Relaxed structures from a DFT study of these cases:
- solid Os(C12H13)(C5Me5) (C12H13 has SMILES CC1(C)C=CC=C2C=CC=C[C-]21); molecular crystal, hypothetical packing copied from the Ru analogue
- gaseous Os(C12H13)(C5Me5) (C12H13 has SMILES CC1(C)C=CC=C2C=CC=C[C-]21); hypothetical packing copied from the Ru analogue

They can include metastable forms, forms that only their symmetry keeps from distorting, and reference structures, such as a clean host or a free molecule. Many lattices were held, and may come from another functional.

The crystal (OsC22H28), relaxed in rev-vdW-DF2 with the lattice free:
{"group": "P2_1/c", "cell": {"a": 13.566, "b": 8.481, "c": 16.013, "beta": 103.09}, "sites": [["C", "4e", 0.0162, 0.7289, 0.84], ["C", "4e", 0.1016, 0.6747, 0.092], ["C", "4e", 0.1094, 0.0571, 0.9154], ["C", "4e", 0.1253, 0.7415, 0.38], ["C", "4e", 0.15, 0.5319, 0.0751], ["C", "4e", 0.1643, 0.6976, 0.6311], ["C", "4e", 0.1687, 0.5908, 0.4127], ["C", "4e", 0.1971, 0.0166, 0.3484], ["C", "4e", 0.2083, 0.6495, 0.8807], ["C", "4e", 0.2378, 0.0542, 0.728], ["C", "4e", 0.2483, 0.018, 0.6363], ["C", "4e", 0.2728, 0.7175, 0.6513], ["C", "4e", 0.2776, 0.6065, 0.4327], ["C", "4e", 0.2914, 0.1621, 0.5996], ["C", "4e", 0.3012, 0.733, 0.9134], ["C", "4e", 0.313, 0.6295, 0.1335], ["C", "4e", 0.3417, 0.5893, 0.6792], ["C", "4e", 0.3545, 0.0202, 0.9618], ["C", "4e", 0.4061, 0.6715, 0.9223], ["C", "4e", 0.4201, 0.6197, 0.1409], ["C", "4e", 0.4435, 0.6066, 0.6854], ["C", "4e", 0.4833, 0.7462, 0.1647], ["H", "4e", 0.0016, 0.2335, 0.2281], ["H", "4e", 0.0034, 0.1033, 0.6583], ["H", "4e", 0.0203, 0.6937, 0.0685], ["H", "4e", 0.034, 0.2051, 0.1272], ["H", "4e", 0.0383, 0.0322, 0.9352], ["H", "4e", 0.0895, 0.114, 0.8516], ["H", "4e", 0.1021, 0.06, 0.5383], ["H", "4e", 0.1309, 0.0745, 0.3642], ["H", "4e", 0.1315, 0.5833, 0.6409], ["H", "4e", 0.1525, 0.1429, 0.961], ["H", "4e", 0.1867, 0.0201, 0.2779], ["H", "4e", 0.1922, 0.1616, 0.7296], ["H", "4e", 0.2016, 0.5445, 0.2542], ["H", "4e", 0.2369, 0.2395, 0.0928], ["H", "4e", 0.2643, 0.0881, 0.3763], ["H", "4e", 0.3053, 0.1355, 0.5358], ["H", "4e", 0.311, 0.0238, 0.1945], ["H", "4e", 0.3131, 0.0733, 0.7706], ["H", "4e", 0.3181, 0.1363, 0.9609], ["H", "4e", 0.3628, 0.2032, 0.6416], ["H", "4e", 0.3992, 0.0001, 0.0276], ["H", "4e", 0.4082, 0.0267, 0.9195], ["H", "4e", 0.4088, 0.5421, 0.9283], ["H", "4e", 0.4347, 0.7036, 0.8651], ["H", "4e", 0.4353, 0.2334, 0.3303], ["H", "4e", 0.452, 0.5065, 0.1284], ["H", "4e", 0.4582, 0.7211, 0.9793], ["H", "4e", 0.4945, 0.5075, 0.7068], ["Os", "4e", 0.2085, 0.7291, 0.0121]]}

A free molecule (22 C, 28 H and 1 Os atoms), relaxed in rev-vdW-DF2:
51
pbc="F F F"
H -3.53 0.831 -2.541
H -1.655 1.253 -4.15
H -3.181 1.093 -0.127
H 0.609 1.8 -3.307
H -0.757 4.127 2.113
H -1.897 4.079 0.736
H -0.136 4.095 0.439
H -2.038 0.576 2.107
H -2.982 2.077 1.846
H -1.756 2.012 3.129
H 2.954 -2.727 2.305
H 2.238 -1.234 2.956
H 3.528 -1.14 1.739
H 3.656 -2.627 -1.235
H 3.914 -1.021 -0.515
H 3.161 -1.162 -2.117
H -1.571 -1.867 2.406
H -0.046 -1.543 3.253
H -0.451 -3.204 2.76
H 1.203 -1.47 -3.194
H 0.374 -3.03 -2.974
H -0.55 -1.507 -2.944
H -2.052 -3.318 -0.678
H -2.208 -1.663 -1.322
H -2.508 -1.974 0.4
H 0.608 1.411 2.632
H 2.6 1.771 1.128
H 2.222 1.961 -1.366
C -2.539 1.087 -2.16
C -1.47 1.321 -3.075
C -2.337 1.224 -0.809
C -0.22 1.628 -2.613
C -0.924 3.712 1.105
C -1.99 1.676 2.106
C 2.632 -1.703 2.042
C 3.216 -1.62 -1.119
C -0.507 -2.143 2.455
C 0.398 -1.977 -2.642
C -1.872 -2.251 -0.454
C -0.906 2.173 1.145
C 0.435 1.584 1.564
C 1.581 1.794 0.732
C 1.377 1.873 -0.679
C -1.058 1.56 -0.257
C 0.041 1.73 -1.203
C 1.605 -1.721 0.954
C 1.865 -1.694 -0.479
C 0.177 -1.929 1.142
C 0.606 -1.878 -1.165
C -0.427 -2.012 -0.162
Os 0.57 -0.034 0.091

A free molecule (22 C, 28 H and 1 Os atoms), relaxed in rev-vdW-DF2:
51
pbc="F F F"
H 2.006 3.542 -1.772
H -0.312 3.779 -2.691
H 2.876 1.336 -1.142
H -1.801 1.805 -2.838
H 2.292 -2.636 -3.146
H 2.62 -0.943 -3.617
H 0.955 -1.583 -3.683
H 2.868 -0.876 0.141
H 3.789 -0.669 -1.382
H 3.322 -2.295 -0.843
H -2.935 2.228 0.183
H -3.682 1.924 1.769
H -3.893 0.754 0.445
H -0.542 3.354 2.217
H -0.865 3.191 0.472
H 0.766 2.898 1.096
H -2.631 -2.67 1.678
H -3.722 -1.434 1.018
H -3.506 -1.581 2.778
H 2.194 1.261 1.853
H 1.69 0.953 3.532
H 2.259 -0.387 2.509
H 1.098 -2.328 2.557
H -0.496 -3.073 2.317
H -0.129 -2.239 3.845
H 0.941 -2.865 -0.372
H -1.442 -2.757 -1.191
H -2.262 -0.616 -2.267
C 1.365 2.661 -1.851
C 0.042 2.798 -2.367
C 1.844 1.428 -1.485
C -0.782 1.71 -2.451
C 1.896 -1.607 -3.115
C 2.99 -1.245 -0.889
C -3.174 1.441 0.914
C -0.302 2.763 1.314
C -2.982 -1.636 1.806
C 1.673 0.543 2.505
C 0.023 -2.205 2.751
C 1.67 -1.161 -1.659
C 0.614 -1.973 -0.92
C -0.742 -1.938 -1.379
C -1.219 -0.724 -1.961
C 1.044 0.239 -1.574
C -0.329 0.407 -2.041
C -1.938 0.724 1.358
C -0.636 1.319 1.522
C -1.848 -0.662 1.755
C 0.271 0.305 2.042
C -0.488 -0.92 2.181
Os -0.45 -0.335 0.078
